Compound	Symmetry	System	Method	Remark	Result
tetragonal InPt2U2	P4_2/mnm	-	LDA	-	total magnetic moment per atom 0.55 μB per atom
rhombohedral Ti8C5	R-3m	Ir(Ti) center (3-fold site), 1-in-16 replacement	r2SCAN	-	unit-cell edge length a 6.093 Å; c-axis length 14.75 Å; average distance from the dopant site to its 3 nearest neighbors 2.136 Å; change in average atomic volume -1.617 %
Ca3Hf2SnN6	C2/m	-	PBEsol	-	computed band-gap energy 1.03 eV
cubic BiPtSb	P2_13	neutral Bi(Pt) center, 24-atom cell, μ_i = μ_i(pure element)	r2SCAN	-	ΔE_f 2.98 eV
tetragonal ordered NbMo0.5W0.5O5	P-4m2	-	LDA	doubtful: it includes the strain energy of another functional's geometry	E_f -2.62 eV per atom
hexagonal AlBa3N3	P6_3/m	neutral V(Ba) center, cell size N_atoms = 42	r2SCAN+D4	doubtful: the moment doesn't fit the electron count, so bands are partly filled on this k-mesh	computed largest E_g near the Fermi energy 0.278 eV; computed electronic gap between occupied and empty levels 0.000 eV
trigonal Bi2Cs3Cl9	P321	Sb(Bi) center, 1-in-4 replacement	PET-OMat-S (machine-learned potential)	-	ΔE_sub 0.37 eV
monoclinic MoW2S4Te2	Cm	2D sheet, N = 2 layers	PET-OMat-S+D3(BJ) (machine-learned potential)	-	energy of cleavage 0.57 J/m²
PuRuB4	Cmmm	Hf substituting for Pu, 1 in 4	HSE06	not the ground state	near-Fermi-level density of states (DOS, window half-width ≈ 0.4 eV) 0.140 states/eV per atom; spin polarization P close to the Fermi level -11.71 %; total spin magnetic moment of the cell 14.67 Bohr magnetons; largest local magnetic moment (spin contribution) 4.347 Bohr magnetons
monoclinic ordered ZrMo0.5W0.5Si	C2/m	-	r2SCAN	-	calculated density 8.320 g cm⁻³; mean NN distance 2.689 Å; average distance d_avg from Mo to the 8 nearest atoms 2.688 Å; average distance d_avg from W to the 8 nearest atoms 2.667 Å
rhombohedral Pd4Rh	R-3m	neutral V(Pd) center (next to 12 Pd), cell size N_atoms = 35	BEEF-vdW	-	near-Fermi-level density of states (DOS, window half-width ≈ 0.4 eV) 1.711 states/eV per atom
monoclinic Bi2Sn2Ca	P2_1/m	-	BEEF-vdW	-	computed band-gap energy 0.00 eV
NiBiAsO5	P-1	neutral Bi vacancy, 32-atom cell	PBEsol	doubtful: the moment doesn't fit the electron count, so bands are partly filled on this k-mesh	total spin magnetic moment of the cell 5.593 Bohr magnetons; largest local magnetic moment (spin contribution) 1.488 Bohr magnetons
triclinic InLa4Cl5	P-1	neutral Cl(i) center, 30-atom cell, μ_i = μ_i(pure element)	PBEsol	-	ΔE_f -3.01 eV
RaRhF6	R-3m	-	PBEsol	-	volume per atom 15.1 Å^3/atom
orthorhombic IrTiSi	Pnma	Co(Ti) center, 1-in-8 replacement	r2SCAN	-	unit-cell edge length a 6.225 Å; cell parameter along the b axis 3.851 Å; c-axis length 7.176 Å; average distance from the dopant site to its 11 nearest neighbors 2.788 Å; change in average atomic volume -0.823 %